[DD-PBE0] F occupying the oxygen site in amorphous 1:3:6 In-Ga-Zn oxide, at an O site originally bonded to Ga at 1.82 Å, Ga at 1.83 Å, Zn at 1.98 Å (remark: a learned potential made the glass; not checked against measurements; one site in one model): V_O filling energy per ½F2 (charge 0 vacant, +1 occupied, εF at the CBM, negative if energy is released) = -3.20 eV, V_O filling energy per ½F2 (charge +2 vacant, +1 occupied, εF at the CBM, negative if energy is released) = -5.53 eV
[ωB97M-V without VV10//ωB97X-D3(BJ)] gaseous InCl2(PH3), name: dichloro(phosphine)indium (remark: not checked against measurements): static electronic polarizability (αxx + αyy + αzz)/3 = 15.2 Å3